DFT (r2SCAN) gives the (110) facet of monoclinic lutetium digermanate (C2/m) a surface energy of 1.06 J/m2.
DFT (r2SCAN) gives the (001) surface of Y2Ge5 (Pmmn) a surface energy of 1.00 J/m2.
r2SCAN+rVV10 gives the (11-21) facet of hexagonal intermetallic Y6Cu2Ag (P-62m) a surface energy of 1.28 J/m2.
r2SCAN+rVV10 gives the (011) facet of orthorhombic intermetallic Sc2Al3 (Fdd2) a surface energy of 1.64 J/m2.